Simulation summary

| formula | case | functional | remark | result |
|---|---|---|---|---|
| SiO$_2$/Hf$_3$Ti interface | - | r²SCAN | a learned potential made the glass | effective work function 3.624 eV; work function of the parted electrode 3.502 eV; unrelaxed work of separation 3.162 J/m² |
| monoclinic Nb$_2$Se(001)/cubic InP(110) interface | - | r2SCAN+rVV10 with HSE06 band edges | this method failed a lab check: a barrier's change between two metals on one substrate | electron barrier 0.43 eV; hole barrier 0.95 eV |
| Pt(001) on a Ta$_3$N$_5$(110) substrate | - | r2SCAN+rVV10 | this method failed its lab check | work of separation 2.12 J/m²; work of adhesion (at most twice the metal's surface energy) 2.12 J/m²; contact angle 99 degrees |
| TiSi/Si(110) interface, with segregated La | - | r2SCAN with HSE06 band edges | this method failed its lab check | electron barrier 0.40 eV; hole barrier 0.72 eV |
| orthorhombic Si$_2$N$_2$O(110)/orthorhombic AlGaN$_2$(010) [wurtzite (10-10)] | - | r2SCAN+rVV10 with HSE06 band edges | - | valence offset (film less substrate) -0.22 eV; conduction offset (film less substrate) 2.04 eV |
| film of cubic NiAl(111) on monoclinic Zn$_3$Mo$_2$O$_9$(001) | - | r2SCAN+rVV10 | - | shortest distance across 1.79 Å; interface dipole -0.02 eV |
| tetragonal InGaSb$_2$(112) [zincblende (110)]/tetragonal CdSnAs$_2$(110), fit 2 | - | r2SCAN+rVV10 | not checked against measurements | valence offset (film less substrate) 0.63 eV; conduction offset (film less substrate) 0.48 eV |
| film of cubic HfO$_2$(110) on bcc Mo(110) | - | r2SCAN+rVV10 | this method missed its lab check | electronic permittivity of the film along the normal 4.93 |
| Be(0001) on a KBr(110) substrate | - | r2SCAN+rVV10 with HSE06 band edges | - | electron barrier 3.55 eV |
| PdSi on Si(001), with segregated As | - | r2SCAN with HSE06 band edges | this method failed its lab check | electron barrier 0.39 eV; hole barrier 0.72 eV |
| film of hexagonal ScB$_2$(10$\bar{1}$1) on orthorhombic Ag$_3$Sn(001) | - | r2SCAN+rVV10 | - | work of separation 1.89 J/m²; shortest distance across 2.30 Å; contact potential -0.54 eV |
| cubic HfRu(110)/monoclinic MgWO$_4$(010) interface | - | r2SCAN+rVV10 with HSE06 band edges | this method failed a lab check: a barrier's change between two metals on one substrate | electron barrier 0.49 eV; hole barrier 4.32 eV |
| Hf$_{0.6}$Sc$_{0.4}$O$_{1.31}$N$_{0.33}$ deposited on GaN | - | r2SCAN with hybrid band edges | a learned potential made the glass | hole barrier 0.113 eV |
| Ta(110) on a LaAlO$_3$(11$\bar{2}$0) substrate | - | r2SCAN+rVV10 | this method failed a lab check: a work of adhesion's change between two substrates | work of separation 2.05 J/m²; work of adhesion (at most twice the metal's surface energy) 2.05 J/m²; contact angle 106 degrees |
| film of orthorhombic Ta$_5$B$_6$(010) on monoclinic GdNbO$_4$(110) | - | r2SCAN+rVV10 | - | shortest distance across 1.40 Å |
| Pbcm CaNb2O4(011) on P21/c HfO2(10-1) | - | r2SCAN+rVV10 with HSE06 band edges | - | valence offset (film less substrate) 4.05 eV; conduction offset (film less substrate) 0.48 eV |
| Im-3m Nb(110) on P-4m2 InGaP2(100) [zincblende (110)] | - | r2SCAN+rVV10 with HSE06 band edges | this method failed a lab check: a barrier's change between two metals on one substrate | electron barrier 0.56 eV; hole barrier 1.22 eV |
| Al$_x$Ga$_{1-x}$As (x = 0.75)/GaAs$_{1-x}$Sb$_x$ (x = 0.1875) heterojunction, strained to GaAs (001) | - | HSE06 + SOC | - | electron barrier from the first layer into the second -0.227 eV; hole barrier from the first layer into the second -0.744 eV; calculated first layer's gap 1.961 eV; calculated second layer's gap 0.989 eV |
| film of cubic TiW(111) [bcc (111)] on hexagonal ZnS(0001)A [4H polytype] | - | r2SCAN+rVV10 | - | shortest distance across 2.34 Å; interface dipole -1.33 eV |
| HfO$_2$(010) [Pbca]/cubic BN(100) | - | r2SCAN+rVV10 with HSE06 band edges | - | valence offset (film less substrate) -1.85 eV; conduction offset (film less substrate) -1.63 eV |
| β-Ga$_2$O$_3$/β-AlIn$_x$Ga$_{1-x}$O$_3$ (x = 0.25) heterojunction, strained to β-Ga$_2$O$_3$ (010) | - | a dielectric-dependent hybrid + SOC | this method failed a lab check: barrier for holes | hole barrier from the first layer into the second 0.069 eV |
| crystalline W3MoC4 on amorphous ZrO2 with 2 O/nm² between them | - | r²SCAN | a learned potential made the glass | work function of the parted electrode 5.286 eV; unrelaxed work of separation 2.943 J/m² |
| Y substituting for Ni at the NiSi$_{0.5}$Ge$_{0.5}$(10$\bar{1}$)/Si$_{0.5}$Ge$_{0.5}$(111) interface | 1.88×10¹⁴ cm⁻² | r²SCAN | another sort of site lies lower; a lone dopant may differ; an idealized interface; this method failed its lab check | electron barrier 0.25 eV; hole barrier 0.35 eV |
| ZrO$_2$/crystalline HfNbN$_2$ interface, interfacial oxygen 4.5 nm⁻² | - | r2SCAN with HSE06 band edges | a learned potential made the glass; doubtful | hole barrier 3.367 eV |